Computed values

clean (101̄0) facet of GaN, ordered monolayer of the phosphonic acid C4H11O3P (R-PO(OH)2 → RPO3H* + H*, R = butyl, H* on a surface anion), coverage 3.04 molecules nm⁻², 1 per surface cell / r2SCAN+rVV10 on rev-vdW-DF2 geometries (remark: not checked against measurements; protons moved, so the layer isn't quite the equation's product) / reaction energy per molecule relative to the uncoated surface and gas-phase molecules (negative = favorable): -5.87 eV
hydroxylated (1̄11) face of monoclinic-phase HfO₂ with singly coordinated OH at 2.3 nm⁻² and bridging OH at 2.3 nm⁻², band of the torsion of OH bonded to Hf (mixed with the Hf-O stretch of OH bonded to Hf; motion of the slab's own bonds; 3 modes per cell) at the reacting site before the step O-H* + HfI4 → O-HfI3* + HI, 1.3 nm² per periodic cell / PBEsol (remark: not checked against measurements; less sure, as it couples to atoms that were held; rough, from few k-points) / in-plane IR intensity per cell (x + y): 240 km/mol
amorphous multicomponent oxide with In, Ga and Zn cations in a mole ratio of 2:1:3, O atom (bonded to 2 In and 1 Zn; to 3 In and 1 Zn without the defect; 2.86 Å from the defect) at an O vacancy (charge +2; the missing O was bonded to 2 In and 1 Zn; nearest metals Zn at 2.4 Å, Zn at 2.6 Å, In at 2.7 Å, In at 3.0 Å and In at 3.1 Å) / LAK on r2SCAN geometries (remark: such values missed their lab check; a learned potential made the glass) / ¹⁷O C_Q: 2.73 MHz
cleavage of hydrogen from surface-bound CHNH₂, with CHNH and H both staying adsorbed, on Ni₂Al₃(101̄1) terminated by aluminum / rev-vdW-DF2 (remark: this method missed its lab check) / forward barrier E_a,fwd, referenced to the adsorbed reactant: 1.05 eV
the reaction 10/3 ZrAl3(s) + ZrF4(g) → 13/3 ZrAl2(s) + 4/3 AlF3(s) / r2SCAN+rVV10//rev-vdW-DF2 (remark: this method missed its lab check, putting depositions too far uphill) / reaction energy (electronic): -3.92 eV / Gibbs reaction energy at 200 °C, all gases at 1 bar each: -2.67 eV / Gibbs reaction energy at 300 °C, all gases at 1 bar each: -2.43 eV / Gibbs reaction energy at 400 °C, all gases at 1 bar each: -2.20 eV
SnF₄(001), reaction Sn* + F* + HBr(g) → SnBr* + HF(g) at a top Sn atom (originally bonded to 6 F), 1.65 nm² slab cell / ωB97M-V//r2SCAN+rVV10 (remark: not checked against measurements) / reaction energy of the ligand's uptake: -0.56 eV
(101)-oriented alpha-cristobalite SiO₂ with a silanol number of 4.9 OH/nm2 (all single silanols), reaction OH* + EtOH → OEt* + H2O (surface group's replacement), A_cell = 1.63 nm² / r2SCAN+rVV10 / vacuum-aligned highest occupied eigenvalue of the slab in the final state without any gas-phase product: -7.57 eV / slab ε_LUMO referenced to the vacuum level (after the step, any evolved gas removed): -1.32 eV / μ_after − μ_before for the surface in this step (per cell, outward component, without any gaseous product): 0.23 e Å
amorphous InGaZnO4 with 6.9 OH per nm², C atom (in C12H33N4Zr; bonded to 3 H and N; one of 4 alike) of reacted Zr(NEtMe)4 (turned into C12H33N4Zr (with H from the slab, on Ga and O)), coverage 0.43 per nm² / PBEsol ΔSCF on r2SCAN+rVV10 geometries (remark: not checked against measurements; one small patch, and a learned potential made the glass; the surface is metastable, as it has a lower form; other products may be lower) / C 1s core-level binding-energy shift relative to C bonded to 3 H and N in gaseous Zr(NEtMe)4, averaged over 4 such atoms: -0.85 eV
oxygen vacancy (V_O) in the vicinity of the HfO₂/GaN(0001) interface, N-face (0001̄) GaN/a-HfO₂ interface 2, site 1.5 Å into the HfO₂, bonded to 3 Hf / HSE06 (remark: one site in one model; the glass itself may hold the carrier; a nearby site is lower; a lower state of another sort isn't counted; the defect moves or rebonds away from this site; a lower structure may be missing; this method missed its lab check) / E(+2/+1) − E_V, with E_V of GaN: 0.29 eV / (+2/+1) charge transition level below the CBM of GaN: 2.92 eV / (+2/+1) charge transition level above the VBM of amorphous HfO₂: 1.05 eV / E_c − E(+2/+1), amorphous HfO₂: 4.50 eV
GaAlAs₂ (space group P-4m2) in which Cd replaces 3.12% of the Ga atoms (3.4×10²⁰ cm⁻³), periodically doped ordered alloy, neutral impurities, r2SCAN cell parameters from before doping, excluding SOC / TASK on r2SCAN geometries (remark: the same calculation in HSE06 missed its lab check) / conductivity effective mass of the undoped host with the same number of holes in the rigid-band model: 0.464 mₑ / unscreened plasma energy of the undoped host in the rigid-band approximation at the same hole concentration: 1.01 eV
rock-salt magnesium oxide, Ge substituting for Mg (Ge_Mg), spin magnetic moments of 0 and 1 μB in charge states +2 and +1, respectively / r2SCAN (remark: one charge is never the lowest (negative U); from an extrapolated curve; such values missed their lab check) / relaxation energy in charge state +1, from the equilibrium geometry of charge state +2: 1.84 eV / Huang–Rhys S of the final charge state +1 after a vertical transition at the geometry of charge state +2: 26
gas-phase reaction AlMeCl2(PMe3) → AlMeCl2 + PMe3 / a collision-limit estimate on ωB97M-V//PBE0-D3(BJ) (remark: not checked against measurements) / log₁₀ of the upper-bound high-pressure-limit rate coefficient in s⁻¹ at 200 °C: 5.2 / log₁₀ of the upper-bound high-pressure-limit rate coefficient in s⁻¹ at 300 °C: 7.6 / log₁₀ of the upper-bound high-pressure-limit rate coefficient in s⁻¹ at 400 °C: 9.2
capacitor at V = 0 (film: wurtzite Al₀.₆₇Sc₀.₃₃N (0001), both electrodes: TiN (111) with Ti termination), 8 cation planes thick, ordered alloy with zigzag chains of the rarer cation, rock-salt TiN strained to fit the film, single domain, with Al in place of the metal of the electrode's first plane at its top interface, polarized away from the top interface, at the interface that the polarization points away from / r2SCAN+rVV10 (remark: not checked against measurements; the electrode is strained by up to 5.6%; an interface reacted) / areal density of N(film)–Al(electrode) contacts: 32.6 per nm² / min. contact length (film N to electrode Al): 1.93 Å / average contact length d_avg from nitrogen in the film to aluminum in the electrode: 2.01 Å / Al(film)–Al(electrode) contacts per unit interface area: 14.5 per nm² / smallest d(Al–Al) between film and electrode: 2.39 Å / Al–Al distance averaged over contacts spanning the film–electrode interface: 2.73 Å
CHOH adsorbed on Ru(0001) precovered with 0.6 cymene per nm², 1.59 nm² cell, cymene: p-cymene / rev-vdW-DF2 (remark: this method missed its lab check on clean surfaces; an adsorbed state may be short-lived; the clean surface's cell may differ in width) / adsorption energy difference from the bare surface (positive if weaker): 0.14 eV
amorphous multicomponent oxide with In, Ga and Zn cations in a mole ratio of 1:4:1, Ga atom (bonded to 4 O; 3.60 Å from the defect) at an O vacancy (charge +2; the missing O was bonded to 3 Ga; nearest metals Ga at 1.7 Å, Ga at 2.3 Å, Ga at 2.3 Å, Ga at 3.4 Å and Ga at 3.6 Å) / r2SCAN (remark: not checked against measurements; a learned potential made the glass; without the cell's charged background, about 0.2 eV higher per unit of positive charge; with the core hole its sign may differ) / Ga 1s binding energy shift in the initial-state approximation, relative to the Ga mean in the pristine film: 0.33 eV / initial-state contribution to the Ga 1s binding energy shift, referenced to the same atom with no defect present: 0.26 eV
ordered Hf₀.₅Zr₀.₅O₂ [Pc], Y substituting for Zr adjacent to a vacant O site (Y_Zr–Va_O), polar orthorhombic phase, Hf and Zr in alternate (001) planes, charge +2, spin 1/2, on the O site with 1 Hf and 2 Zr at a mean 2.11 Å, about C1 symmetry, nucleus: Hf with 7 O at 2.07 to 2.24 Å, 2.11 Å from the atom with the most spin / DD-PBE0 on HSE06 geometries / Voronoi atomic spin population ρ: -0.006 electrons
β-Si3N4 [P63/m], C on Si's site, net spin 1 μB at charge -1 and 0 μB at charge -2 / HISS (remark: one charge is never the lowest (negative U); such barriers missed their lab check, and real ones can be far lower) / height of the crossing point above the initial-state minimum in the configuration coordinate diagram, electron capture at q = -1: 0.00 eV / Marcus activation energy for electron capture by the defect in charge state -1: 0.00 eV / Marcus-theory energy barrier to hole capture, initial charge -2: 1.05 eV
V_O + N near the interface of a-Al₂O₃ on a-InGaZnO₄, a-Al₂O₃ side of interface 2, d = 5.1 Å / HSE06 (remark: one site in one model; the defect moves or rebonds away from this site) / IAO atomic charge of N for the defect in charge state +3: -0.18 e
reaction Co(iPr-dad)* → Co* + iPr-dad* on Co/Si-terminated CoSi2(110), iPr-dad: 1,4-diisopropyl-1,4-diazabutadiene / harmonic transition-state theory on optB88-vdW//rev-vdW-DF2 (remark: the same calculation in rev-vdW-DF2 missed its lab check on barriers; no saddle was found on the path) / decadic logarithm of the forward rate coefficient in s⁻¹ at 200 °C: 8.5 / decadic logarithm of the forward rate coefficient in s⁻¹ at 300 °C: 9.4 / decadic logarithm of the forward rate coefficient in s⁻¹ at 400 °C: 10.1 / log10 of the reverse rate coefficient in s⁻¹ per surface site at 300 °C, for unit coverages of the reacting species: 7.0
amorphous gallium zinc oxide with an atomic Ga:Zn ratio of 1:5, Zn atom (bonded to 4 O at 1.96 to 2.06 Å) (the 3rd highest in coupling of 3 such), pristine structure from quench run 4 / LAK on r2SCAN geometries (remark: such values missed their lab check; a learned potential made the glass) / ⁶⁷Zn quadrupole coupling C_Q (eQV_zz/h): 12.7 MHz
Si(100)-(2×1):F with one F per dimer Si atom, one impact of a neutral 25 eV F atom, normal-incidence trajectory, lateral offset 1.31 Å from Si (2.5 Å below top) and 0.63 Å from Si (3.9 Å below top), T = 0 K, depths from the top host atom (positive into the slab) / r2SCAN molecular dynamics (remark: one trajectory, not a mean) / E_kin of the projectile at 23.9 fs: 27.26 eV / E_kin of the projectile at 27.7 fs: 26.97 eV / E_kin of the projectile at 41.4 fs: 5.68 eV / E_kin of the projectile at 58.6 fs: 1.18 eV / E_kin of the projectile at 213.6 fs: 0.17 eV / E_kin of the projectile at 344.8 fs: 0.06 eV
TiN [Fm-3m], adsorbed atomic N on the (100) surface, unreconstructed, with the step along [010], on the vicinal (501) surface with terraces 10.5 Å wide, one N per 8.4 Å of step, with N in the terrace's middle, bonded to 1 N of the terrace and 2 Ti of the terrace / PBEsol / vertical distance above the unrelaxed terrace plane: 1.19 Å / minimum N-N distance: 1.37 Å
ditantalum nitride [P3̄1m], interstitial Ar diffusion, along the fastest diffusion direction, in the (001) plane / RPBE + harmonic transition-state theory on rescaled r2SCAN geometries and vibrations (remark: not checked against measurements; the lowest interstitial has a host atom off its site, which may take a high barrier to reach; in the undisturbed crystal it would dissolve less, bind to vacancies more strongly and perhaps move faster; the small cell strains the saddle, raising its energy; most of the impurity would be trapped at vacancies, so a measured diffusivity would be lower) / log₁₀ D (D in m²/s) at 100 °C: -18.6 / log₁₀ D (D in m²/s) at 400 °C: -13.5 / log₁₀ D (D in m²/s) at 800 °C: -11.1 / diffusion activation energy Q (from the slope of the Arrhenius plot at 400 °C): 0.85 eV / log10 D_0 (D_0 in m²/s, T = 400 °C): -7.2
amorphous indium gallium oxide with an atomic In:Ga ratio of 1:1, Ga atom (bonded to 4 O; 3.33 Å from the defect) at an O vacancy holding one H (charge -1; as H on metal; the missing O was bonded to 3 In and 1 Ga; nearest metals In at 1.6 Å, Ga at 1.7 Å, In at 2.4 Å, In at 2.4 Å and Ga at 3.6 Å) / HSE06 on r2SCAN geometries (remark: such values missed their lab check; a learned potential made the glass; metals trap two of the electrons, and in HSE06 such forms are almost never as stable as charge +1) / ⁷¹Ga QCC (C_Q): 20.0 MHz